r2SCAN+rVV10//rev-vdW-DF2 run on reaction Mo(s) + MoBr4(g) → 2 MoBr2(s) (remark: this method missed its lab check, putting depositions too far uphill) finished: electronic reaction energy = -2.61 eV, reaction free energy with each gas at 1 bar (200 °C) = -1.39 eV, reaction free energy with each gas at 1 bar (300 °C) = -1.16 eV, reaction free energy with each gas at 1 bar (400 °C) = -0.92 eV